{"compound": "hexagonal gold rhodium oxide AuRhO2", "space_group": "P6_3/mmc", "system": "neutral interstitial oxygen, 32-atom host supercell, chemical potentials taken from the elemental phases", "method": "r2SCAN+D3(BJ)", "formation enthalpy [eV]": 1.28}
{"compound": "tetragonal Ca-Y-Pd compound CaYPd6", "space_group": "P4/mmm", "system": "neutral vacancy on the yttrium sublattice, 32-atom host supercell, chemical potentials taken from the elemental phases", "method": "PET-OMAD-S (machine-learned potential)", "formation enthalpy [eV]": 5.50}
{"compound": "tetragonal Y-Ag-Cu compound Y5AgCu2", "space_group": "I4/mcm", "system": "neutral vacancy on the yttrium sublattice (14-fold site), 32-atom host supercell, chemical potentials taken from the elemental phases", "method": "PET-OMat-S (machine-learned potential)", "formation enthalpy [eV]": 0.99}
{"compound": "Mg4Pt2GaSi", "space_group": "P-6m2", "system": "neutral Ga-on-Mg antisite (next to 3 Ga, 4 Mg and 4 Pt), 32-atom cell, from the pure elements", "method": "GGA-PBEsol", "formation enthalpy [eV]": 0.49}
{"compound": "tetragonal lanthanum cobalt germanide LaCoGe", "space_group": "P4/nmm", "system": "neutral interstitial germanium, 24-atom host supercell, chemical potentials taken from the elemental phases", "method": "r2SCAN meta-GGA", "remark": "doubtful: it includes the strain energy of another functional's geometry", "formation enthalpy [eV]": 2.37}
{"compound": "trigonal Ba2H3I", "space_group": "P-3m1", "system": "neutral vacancy on the barium sublattice, 24-atom host supercell, chemical potentials taken from the elemental phases", "method": "SevenNet-l3i5 (machine-learned potential)", "formation enthalpy [eV]": 3.41}
{"compound": "rhombohedral Sr-Pt-Sn compound Sr2Pt3Sn", "space_group": "R-3m", "system": "neutral vacancy on the strontium sublattice, 24-atom host supercell, chemical potentials taken from the elemental phases", "method": "r2SCAN meta-GGA", "formation enthalpy [eV]": 1.53}
{"compound": "tetragonal magnesium iron rhodium germanide Mg2FeRh4Ge", "space_group": "P4/mmm", "system": "neutral vacancy on the iron sublattice, 32-atom host supercell, chemical potentials taken from the elemental phases", "method": "PET-OMat-S (machine-learned potential)", "formation enthalpy [eV]": 1.84}
{"compound": "tetragonal ordered Hf0.2Ti0.8C", "space_group": "I4/m", "system": "neutral vacancy on the carbon sublattice (next to 1 Hf and 5 Ti), 40-atom host supercell, chemical potentials taken from the elemental phases", "method": "HSE06 hybrid DFT", "remark": "doubtful: it includes the strain energy of another functional's geometry", "formation enthalpy [eV]": 0.60}
{"compound": "tetragonal Rh-Pt-Cu compound RhPtCu2", "space_group": "P4/mmm", "system": "neutral vacancy on the platinum sublattice, 32-atom host supercell, chemical potentials taken from the elemental phases", "method": "r2SCAN+SOC", "remark": "doubtful: it includes the strain energy of another functional's geometry", "formation enthalpy [eV]": 1.59}
{"compound": "tetragonal Ti-Zn-In compound Ti9ZnIn2", "space_group": "P4/mmm", "system": "neutral vacancy on the indium sublattice, 24-atom host supercell, chemical potentials taken from the elemental phases", "method": "r2SCAN+D3(BJ)-ATM", "formation enthalpy [eV]": 3.92}
{"compound": "trigonal lanthanum iron aluminum oxide La3FeAl2O9", "space_group": "P-3m1", "system": "neutral vacancy on the lanthanum sublattice (site 1 of 2), 45-atom host supercell, chemical potentials taken from the elemental phases", "method": "GGA-PBEsol", "formation enthalpy [eV]": 6.69}
{"compound": "hexagonal hafnium rhodium germanide HfRh3Ge2", "space_group": "P6_3/mmc", "system": "neutral interstitial rhodium, 36-atom host supercell, chemical potentials taken from the elemental phases", "method": "rMS-RPBEl", "remark": "doubtful: it includes the strain energy of another functional's geometry", "formation enthalpy [eV]": 1.75}
{"compound": "trigonal Ti-Ta-Nb-Ru compound Ti3Ta2NbRu6", "space_group": "P-3m1", "system": "neutral niobium-on-ruthenium antisite defect (next to 1 Nb, 3 Ta and 4 Ti), 36-atom host supercell, chemical potentials taken from the elemental phases", "method": "r2SCAN meta-GGA", "formation enthalpy [eV]": 0.01}
{"compound": "johachidolite (CaAlB3O7)", "system": "neutral vacancy on the oxygen sublattice (site 2 of 3), 48-atom host supercell, chemical potentials taken from the elemental phases", "method": "MACE-MPA-0 (machine-learned potential)", "formation enthalpy [eV]": 6.44}
{"compound": "trigonal Pt-Cu compound Pt7Cu2", "space_group": "P-31m", "system": "neutral boron at an interstitial site, platinum-rich, 27 atoms/cell", "method": "r2SCAN+SOC", "remark": "doubtful: it includes the strain energy of another functional's geometry", "formation enthalpy [eV]": 0.07}
{"compound": "monoclinic strontium aluminum bismuth oxide Sr2AlBiO6", "space_group": "P2_1/c", "system": "neutral vacancy on the oxygen sublattice (site 2 of 3), 40-atom host supercell, chemical potentials taken from the elemental phases", "method": "HSE06 hybrid DFT", "formation enthalpy [eV]": 1.83}
{"compound": "Sc5Ga2Si", "space_group": "Fmmm", "system": "neutral Sc-on-Ga antisite, 32-atom cell, from the pure elements", "method": "PET-OMAD-S (machine-learned potential)", "formation enthalpy [eV]": 2.73}
{"compound": "tetragonal barium rhodium boride BaRh2B2", "space_group": "I4/mmm", "system": "neutral interstitial boron, 25-atom host supercell, chemical potentials taken from the elemental phases", "method": "mBEEF", "remark": "doubtful: it includes the strain energy of another functional's geometry", "formation enthalpy [eV]": 1.04}
{"compound": "tetragonal magnesium lanthanum yttrium oxide MgLa2YO", "space_group": "P4/mmm", "system": "neutral vacancy on the lanthanum sublattice, 30-atom host supercell, chemical potentials taken from the elemental phases", "method": "GGA-PBEsol", "formation enthalpy [eV]": 1.98}
{"compound": "Pt3In4", "space_group": "R-3m", "system": "neutral In-on-Pt antisite (next to 6 In and 2 Pt), 28-atom cell, In-rich", "method": "PET-MAD-S 1.6 (machine-learned potential)", "formation enthalpy [eV]": -0.46}
{"compound": "orthorhombic Sr-Mg-In-Al compound SrMgInAl2", "space_group": "Imm2", "system": "neutral magnesium-on-aluminum antisite defect (8-fold site), 25-atom host supercell, chemical potentials taken from the elemental phases", "method": "r2SCAN meta-GGA", "formation enthalpy [eV]": 0.16}
{"compound": "gillardite (H6Cu3NiO6Cl2)", "system": "neutral interstitial oxygen, 36-atom host supercell, chemical potentials taken from the elemental phases", "method": "rMS-RPBEl", "remark": "doubtful: it includes the strain energy of another functional's geometry", "formation enthalpy [eV]": 1.42}
{"compound": "tetragonal titanium germanide Ti3Ge2", "space_group": "P4/mbm", "system": "neutral vacancy on the titanium sublattice (4-fold site), germanium-rich, 30 atoms/cell", "method": "PET-MAD-S 1.6 (machine-learned potential)", "formation enthalpy [eV]": 1.51}
{"compound": "tetragonal Cr-Fe-Co compound CrFeCo2", "space_group": "P4/mmm", "system": "neutral vacancy on the cobalt sublattice, 32-atom host supercell, chemical potentials taken from the elemental phases", "method": "GGA-PBEsol", "remark": "doubtful", "formation enthalpy [eV]": 2.35}
{"compound": "trigonal Sr-La-Ir compound SrLaIr", "space_group": "P3m1", "system": "neutral interstitial lanthanum, 27-atom host supercell, chemical potentials taken from the elemental phases", "method": "PET-MAD-S 1.6 (machine-learned potential)", "formation enthalpy [eV]": 0.25}
{"compound": "Au8Cu3", "space_group": "C2/m", "system": "neutral H interstitial, 33-atom cell, Cu-rich", "method": "r2SCAN+SOC", "remark": "doubtful: it includes the strain energy of another functional's geometry", "formation enthalpy [eV]": 0.69}
{"compound": "Pt2Au13", "space_group": "P-1", "system": "neutral Au vacancy (site 6 of 7), 30-atom cell, Au-rich", "method": "r2SCAN meta-GGA", "formation enthalpy [eV]": 0.66}
{"compound": "Ti6Al2P", "space_group": "P-62m", "system": "neutral Ti vacancy (14-fold site), 54-atom cell, from the pure elements", "method": "r2SCAN meta-GGA", "formation enthalpy [eV]": 2.94}
{"compound": "rhombohedral InGa4NAs4", "space_group": "R3m", "system": "neutral vacancy on the arsenic sublattice (site 4 of 4), 40-atom host supercell, chemical potentials taken from the elemental phases", "method": "r2SCAN+D4", "remark": "doubtful: it includes the strain energy of another functional's geometry", "formation enthalpy [eV]": 3.38}
{"compound": "tetragonal yttrium ruthenium nickel phosphide Y2RuNi3P4", "space_group": "P-4m2", "system": "neutral vacancy on the phosphorus sublattice (site 1 of 3), 30-atom host supercell, chemical potentials taken from the elemental phases", "method": "PET-MAD-S 1.6 (machine-learned potential)", "formation enthalpy [eV]": 0.79}
{"compound": "In2GaP2As", "space_group": "I-4m2", "system": "neutral In vacancy, 30-atom cell, from the pure elements", "method": "r2SCAN+D3(BJ)", "formation enthalpy [eV]": 3.92}